Simulation summary

compound, system, theory, Ge-I distance (center to ligand) [Å], smallest I-Ge-I angle [degrees], largest I-Ge-I angle [degrees]
gaseous GeI4⁻, "doublet, anion of: germanium tetraiodide", ωB97X-D3(BJ), 2.634, 109, 110